According to r2SCAN, Ba3LaZn4 (space group P4/mmm) has a density of states within about 0.2 eV of the Fermi level of 0.794 states/eV per atom.